Simulation summary

Compound & Symmetry & System & Method & Mean nearest-neighbour (NN) spacing [Å] & Film thickness measured between the outermost atomic centers [Å] & Shortest interatomic distance [Å] \\
\hline
Ga4AlPAs4 & Cm & (010) surface, 7.9 Å film & DFT-PBEsol & 2.396 & 6.551 & 2.328 \\